Computed values

Na8Sb2Po (Immm, no. 71) by r²SCAN+rVV10 shifted to the HSE06 gap → computed energy difference ΔE (absorption onset minus band gap) 0.27 eV, direct absorption edge (α = 10 μm⁻¹) 2.28 eV, direct contribution to the absorption coefficient at 589 nm 7.4 per μm, limiting efficiency of a 0.5-micrometre-thick solar cell based on the direct absorption spectrum 21.0 %